Calculated properties

Calculations on the zinc-yttrium pair (Zn_Al–Y_Al) in α-Al2O3 (space group R-3c) (charge -1, atom: Y with 6 O at 2.04 to 2.33 Å, part of the defect) with r2SCAN ΔSCF (remark: such values missed their lab check, which had only other elements) yield an Y 3d binding energy minus that of yttrium substituting for aluminum in charge state 0 of -0.53 eV, an initial-state contribution to the Y 3d core-level shift relative to substitutional Y on the Al site in charge state 0 of -0.55 eV and a core-hole screening contribution to the Y 3d binding-energy shift with respect to substitutional Y_Al with charge 0 of 0.02 eV.

With PBEsol ΔSCF on r2SCAN geometries, we obtain for the nitrogen-yttrium pair (N_i–Y_Al) in AlN (charge +3, atom: Y with 6 N at 2.14 to 3.05 Å, part of the defect) (remark: such values missed their lab check, which had only other elements; an unsure alignment) an Y 3d binding energy minus that of yttrium substituting for aluminum in charge state 0 of 1.86 eV.

Calculations on Al on Ti's site next to Y on Ti's site in anatase TiO2 (space group I41/amd) (charge -2, atom: Y with 6 O at 2.10 to 2.25 Å, part of the defect) with r2SCAN ΔSCF (remark: such values missed their lab check, which had only other elements) yield an Y 3d binding energy minus that of yttrium substituting for titanium in charge state -1 of -0.03 eV, an initial-state contribution to the Y 3d core-level shift relative to substitutional Y on the Ti site in charge state -1 of -0.04 eV and a core-hole screening contribution to the Y 3d binding-energy shift with respect to substitutional Y_Ti with charge -1 of 0.01 eV.

With r2SCAN ΔSCF, we obtain for Y on Zr's site next to Y on Zr's site in monoclinic ZrO2 (space group P21/c) (charge 0, atom: Y with 6 O at 2.16 to 2.31 Å, part of the defect) (remark: such values missed their lab check, which had only other elements) an Y 3d binding energy minus that of yttrium substituting for zirconium in charge state -1 of 0.45 eV, an initial-state contribution to the Y 3d core-level shift relative to substitutional Y on the Zr site in charge state -1 of 0.47 eV and a core-hole screening contribution to the Y 3d binding-energy shift with respect to substitutional Y_Zr with charge -1 of -0.02 eV.

With HSE06 ΔSCF on r2SCAN geometries, we obtain for the yttrium-tin pair (Y_Hf–Sn_Hf) in monoclinic HfO2 (charge -1, atom: Y with 7 O at 2.17 to 2.37 Å, part of the defect) (remark: such values missed their lab check, which had only other elements) an Y 3d binding energy minus that of yttrium substituting for hafnium in charge state -1 of 0.10 eV.

Calculations on the vacancy-silicon pair (V_O–Si_Y) in bixbyite Y2O3 (charge +3, on the Y site with 6 O at 2.25 to 2.33 Å, atom: Y with 5 O at 2.13 to 2.49 Å, 2.4 Å from the defect) with PBEsol ΔSCF on r2SCAN geometries (remark: such values missed their lab check, which had only other elements) yield an Y 3d XPS chemical shift vs. the equivalent site in the defect-free crystal of 1.17 eV and an Y 3d core-level shift with respect to the site-averaged pristine bulk value of 1.24 eV.

Calculations on the yttrium-strontium pair (Y_La–Sr_La) in hexagonal La2O3 (charge -1, atom: Y with 7 O at 2.22 to 2.76 Å, part of the defect) with r2SCAN ΔSCF (remark: such values missed their lab check, which had only other elements) yield an Y 3d binding energy minus that of yttrium substituting for lanthanum in charge state 0 of -0.17 eV, an initial-state contribution to the Y 3d core-level shift relative to substitutional Y on the La site in charge state 0 of -0.17 eV and a core-hole screening contribution to the Y 3d binding-energy shift with respect to substitutional Y_La with charge 0 of 0.00 eV.